Calculated properties

DD-PBE0 on HSE06 geometries gives a defect pair of a Ca dopant on a Hf site and a N dopant on an O site in monoclinic HfO₂ (space group #14) (charge +1, spin 1, on the O site with 3 Hf at a mean 2.08 Å, about C1 symmetry, nucleus: O with 1 N at 1.26 Å, 2 Hf at 2.30 to 2.36 Å and 1 Ca at 2.43 Å, 1.26 Å from the atom with the most spin) a ¹⁷O isotropic hyperfine coupling constant of -18.9 MHz, a uniaxial hyperfine constant b of the oxygen-17 nucleus (A∥ = a + 2b) of 20.6 MHz, an eQV_zz/h at the ¹⁷O nucleus of -8.48 MHz and a Voronoi spin population of the atom of 0.456 electrons.
PBEsol on HSE06 geometries predicts that Ni on Zr's site in monoclinic ZrO2 (space group P21/c) (charge -2, spin 1, about C1 symmetry, nucleus: O with 3 Zr at 2.11 to 2.21 Å and 1 Ni at 2.21 Å, 2.21 Å from the atom with the most spin) has a ¹⁷O isotropic hyperfine coupling constant of -17.3 MHz, a uniaxial hyperfine constant b of the oxygen-17 nucleus (A∥ = a + 2b) of -4.00 MHz, an eQV_zz/h at the ¹⁷O nucleus of -1.69 MHz and a Voronoi spin population of the atom of 0.045 electrons.
HSE06 gives a defect pair of a Mg dopant on a Ga site and a Zn dopant on a Ga site in β-Ga₂O₃ (space group #12) (charge -1, spin 1/2, on the Ga site with 4 O at a mean 1.84 Å and the Ga site with 6 O at a mean 2.00 Å, about C1 symmetry, nucleus: O with 1 Ga at 1.88 Å, 1 Zn at 1.99 Å and 1 Mg at 2.07 Å, with the most spin) a ¹⁷O isotropic hyperfine coupling constant of -58.8 MHz, a uniaxial hyperfine constant b of the oxygen-17 nucleus (A∥ = a + 2b) of -123 MHz, an eQV_zz/h at the ¹⁷O nucleus of -12.3 MHz, an EFG asymmetry parameter η of 0.29, a Voronoi spin population of the atom of 0.807 electrons and a net s-electron spin within the atom's projector augmented-wave sphere of 0.013 electrons.
HSE06 gives Sn on La's site in hexagonal La2O3 (space group P-3m1) (charge -2, spin 1/2, about C1 symmetry, nucleus: O with 5 La at 2.40 to 2.83 Å, 3.41 Å from the atom with the most spin) (remark: this charge is never the stable one) a ¹⁷O isotropic hyperfine coupling constant of -8.31 MHz, a uniaxial hyperfine constant b of the oxygen-17 nucleus (A∥ = a + 2b) of -2.13 MHz, an eQV_zz/h at the ¹⁷O nucleus of 1.45 MHz, an EFG asymmetry parameter η of 0.28, a Voronoi spin population of the atom of 0.021 electrons and a net s-electron spin within the atom's projector augmented-wave sphere of 0.001 electrons.
PBEsol on HSE06 geometries predicts that an Ir dopant on a Ti site in rutile TiO₂ (space group #136) (charge 0, spin 1/2, about C2h symmetry, nucleus: O with 2 Ti at 1.95 to 1.97 Å and 1 Ir at 1.98 Å, 1.98 Å from the atom with the most spin, mean of 2 alike) has a ¹⁷O isotropic hyperfine coupling constant of -2.36 MHz, a uniaxial hyperfine constant b of the oxygen-17 nucleus (A∥ = a + 2b) of -11.8 MHz, an eQV_zz/h at the ¹⁷O nucleus of -4.36 MHz and a Voronoi spin population of the atom of 0.076 electrons.
r²SCAN on HSE06 geometries predicts that a Hf dopant on an Y site in C-type Y₂O₃ (charge 0, spin 1/2, on the Y site with 6 O at a mean 2.28 Å, about C1 symmetry, nucleus: O with 4 Y at 2.22 to 2.29 Å, 2.24 Å from the atom with the most spin) (remark: in a test radical the isotropic part was over 25% off the all-electron value) has a ¹⁷O isotropic hyperfine coupling constant of -17.5 MHz and a uniaxial hyperfine constant b of the oxygen-17 nucleus (A∥ = a + 2b) of -3.93 MHz.
r²SCAN on HSE06 geometries gives a defect pair of an O dopant on a P site and a Zn dopant on a Ga site in GaP (charge -1, spin 1/2, about Cs symmetry, nucleus: O with 2 Ga at 1.94 Å and 1 Zn at 2.12 Å, part of the defect, 2.75 Å from the atom with the most spin) (remark: this charge is never the stable one; in a test radical the isotropic part was over 25% off the all-electron value) a ¹⁷O isotropic hyperfine coupling constant of -176 MHz and a uniaxial hyperfine constant b of the oxygen-17 nucleus (A∥ = a + 2b) of -8.62 MHz.
DD-PBE0 on HSE06 geometries predicts that an Os dopant on a Si site in α-quartz SiO₂ (charge +2, spin 1, about C2 symmetry, nucleus: O with 1 Si at 1.72 Å and 1 Os at 1.77 Å, 1.77 Å from the atom with the most spin, mean of 2 alike) (remark: the ground state is unsure) has a ¹⁷O isotropic hyperfine coupling constant of -13.0 MHz, a uniaxial hyperfine constant b of the oxygen-17 nucleus (A∥ = a + 2b) of 9.47 MHz, an eQV_zz/h at the ¹⁷O nucleus of -6.26 MHz and a Voronoi spin population of the atom of 0.175 electrons.
PBEsol on HSE06 geometries predicts that a defect pair of a Ga dopant on a Sn site and a Nb dopant on a Sn site in cassiterite (SnO₂) (charge +1, spin 1/2, about Cs symmetry, nucleus: O with 1 Ga at 2.17 Å and 2 Sn at 2.19 to 2.21 Å, with the most spin) has a ¹⁷O isotropic hyperfine coupling constant of -17.4 MHz, a uniaxial hyperfine constant b of the oxygen-17 nucleus (A∥ = a + 2b) of -66.8 MHz, an eQV_zz/h at the ¹⁷O nucleus of -2.97 MHz and a Voronoi spin population of the atom of 0.469 electrons.
r²SCAN on HSE06 geometries predicts that a defect pair of a C dopant on an O site and a C dopant on an O site in ordered Hf₀.₅Zr₀.₅O₂ (space group #7) (polar orthorhombic phase, Hf and Zr in alternate (001) planes, charge -1, spin 1/2, on the O site with 2 Hf and 2 Zr at a mean 2.19 Å and the O site with 2 Hf and 2 Zr at a mean 2.19 Å, about C1 symmetry, nucleus: O with 2 Hf at 2.12 to 2.23 Å and 2 Zr at 2.17 to 2.24 Å, 2.85 Å from the atom with the most spin) (remark: this charge is never the stable one; in a test radical the isotropic part was over 25% off the all-electron value) has a ¹⁷O isotropic hyperfine coupling constant of -6.61 MHz and a uniaxial hyperfine constant b of the oxygen-17 nucleus (A∥ = a + 2b) of -1.69 MHz.
DD-PBE0 on HSE06 geometries gives Au on In's site in bixbyite In2O3 (space group Ia-3) (charge +1, spin 1/2, on the In site with 6 O at a mean 2.18 Å, about Ci symmetry, nucleus: O with 3 In at 2.13 to 2.20 Å and 1 Au at 2.27 Å, 2.27 Å from the atom with the most spin, mean of 2 alike) (remark: this charge is never the stable one) a ¹⁷O isotropic hyperfine coupling constant of -80.5 MHz, a uniaxial hyperfine constant b of the oxygen-17 nucleus (A∥ = a + 2b) of -39.2 MHz, an eQV_zz/h at the ¹⁷O nucleus of -3.31 MHz and a Voronoi spin population of the atom of 0.242 electrons.
r²SCAN on HSE06 geometries predicts that a defect pair of a F dopant on an O site and a P dopant on a Si site in HfSiO₄ (space group #141) (charge -1, spin 1/2, about C1 symmetry, nucleus: O with 1 Si at 1.66 Å and 2 Hf at 2.11 to 2.12 Å, 2.71 Å from the atom with the most spin) (remark: this charge is never the stable one; in a test radical the isotropic part was over 25% off the all-electron value) has a ¹⁷O isotropic hyperfine coupling constant of -15.0 MHz and a uniaxial hyperfine constant b of the oxygen-17 nucleus (A∥ = a + 2b) of -1.70 MHz.
DD-PBE0 on HSE06 geometries predicts that an Al dopant on a Si site in ZrSiO₄ (space group #141) (charge 0, spin 1/2, about Cs symmetry, nucleus: O with 1 Al at 1.82 Å and 2 Zr at 2.22 to 2.36 Å, with the most spin) (remark: a lower, rearranged state exists) has a ¹⁷O isotropic hyperfine coupling constant of -47.7 MHz, a uniaxial hyperfine constant b of the oxygen-17 nucleus (A∥ = a + 2b) of -127 MHz, an eQV_zz/h at the ¹⁷O nucleus of -14.8 MHz and a Voronoi spin population of the atom of 0.861 electrons.
HSE06 predicts that a defect pair of an O dopant on a N site and Si on the N site in β-Si₃N₄ (space group #176) (charge -1, spin 1/2, on the N site with 3 Si at a mean 1.74 Å and the N site with 3 Si at a mean 1.74 Å, about C1 symmetry, nucleus: O with 2 Si at 1.59 to 1.66 Å, part of the defect, 2.54 Å from the atom with the most spin) has a ¹⁷O isotropic hyperfine coupling constant of -54.0 MHz, a uniaxial hyperfine constant b of the oxygen-17 nucleus (A∥ = a + 2b) of -7.69 MHz, an eQV_zz/h at the ¹⁷O nucleus of -4.55 MHz, an EFG asymmetry parameter η of 0.43, a Voronoi spin population of the atom of 0.072 electrons and a net s-electron spin within the atom's projector augmented-wave sphere of 0.006 electrons.
HSE06 predicts that an Au dopant on an Al site in corundum (Al₂O₃) (charge +1, spin 1/2, about C1 symmetry, nucleus: O with 3 Al at 1.90 to 2.08 Å and 1 Au at 2.01 Å, 2.01 Å from the atom with the most spin) has a ¹⁷O isotropic hyperfine coupling constant of -13.5 MHz, a uniaxial hyperfine constant b of the oxygen-17 nucleus (A∥ = a + 2b) of -6.18 MHz, an eQV_zz/h at the ¹⁷O nucleus of -6.81 MHz, an EFG asymmetry parameter η of 0.48, a Voronoi spin population of the atom of 0.030 electrons and a net s-electron spin within the atom's projector augmented-wave sphere of 0.002 electrons.
r²SCAN on HSE06 geometries gives a Mn dopant on a Ge site in rutile GeO₂ (space group #136) (charge -1, spin 2, about D2h symmetry, nucleus: O with 2 Ge at 1.85 to 1.87 Å and 1 Mn at 1.92 Å, 1.92 Å from the atom with the most spin, mean of 4 alike) (remark: in a test radical the isotropic part was over 25% off the all-electron value) a ¹⁷O isotropic hyperfine coupling constant of -2.30 MHz and a uniaxial hyperfine constant b of the oxygen-17 nucleus (A∥ = a + 2b) of -1.30 MHz.
DD-PBE0 on HSE06 geometries predicts that a defect pair of a Li dopant on a Zn site and a missing O atom in ZnO (charge 0, spin 1/2, about Cs symmetry, nucleus: O with 4 Zn at 1.94 to 1.99 Å, 1.94 Å from the atom with the most spin, mean of 2 alike, the higher in isotropic coupling's size of 2 such) (remark: this charge is never the stable one) has a ¹⁷O isotropic hyperfine coupling constant of -26.0 MHz, a uniaxial hyperfine constant b of the oxygen-17 nucleus (A∥ = a + 2b) of -5.20 MHz, an eQV_zz/h at the ¹⁷O nucleus of -0.73 MHz and a Voronoi spin population of the atom of 0.035 electrons.
DD-PBE0 on HSE06 geometries predicts that W on In's site next to a vacancy of In in InGaZnO4 (space group P2/m) (Ga and Zn ordered in rows, charge -1, spin 1/2, on the In site with 6 O at a mean 2.19 Å and the In site with 6 O at a mean 2.19 Å, about C1 symmetry, nucleus: O with 1 W at 2.03 Å, 1 Zn at 2.03 Å and 2 In at 2.21 to 2.22 Å, 2.03 Å from the atom with the most spin) (remark: sensitive to the k-mesh) has a ¹⁷O isotropic hyperfine coupling constant of -5.16 MHz, a uniaxial hyperfine constant b of the oxygen-17 nucleus (A∥ = a + 2b) of -4.23 MHz, an eQV_zz/h at the ¹⁷O nucleus of 1.00 MHz and a Voronoi spin population of the atom of 0.041 electrons.